## amorphous SiO$_2$ surface bearing 4.1 OH groups per nm², tricarbonyl(trimethylenemethane)ruthenium adsorbed on a full inhibitor layer of butyl(dimethylamino)dimethylsilane (bound by SiMe2(nBu)(NMe2) + H* → SiC6H15* + C2H7N; 2.1 per nm²), less one molecule per cell,, 1.45 nm² cell
r²SCAN+rVV10 results
remark: not checked against measurements; one patch of a glass that a learned potential made; the slab has a lower form
E$_{ads}$ of the molecule (negative = bound): -0.68 eV